Computed values

CaIn2Cl4 (space group C2/m)
functional: r2SCAN+rVV10
volume: 30 Å³/atom

SrPtCu (space group P-6m2)
functional: PET-OMAD-S (machine-learned potential)
volume: 22 Å³/atom

trigonal Hf1 S5 Se1 Sn2 (space group P3m1)
functional: HSE06+D3(BJ)
volume: 22 Å³/atom

trigonal ordered Sn0.375Ge0.25Si0.375 (space group P3m1), under 1 GPa pressure
functional: DFT (LDA)
volume: 25 Å³/atom